Computed values

According to GGA-PBEsol, Sn4WTi in Fdd2 (under biaxial strain of +1.5% in the (001) plane) has a distance from W to its farthest first-shell neighbor of 2.936 angstrom and an out-of-plane strain normal to (001) of -1.026 %.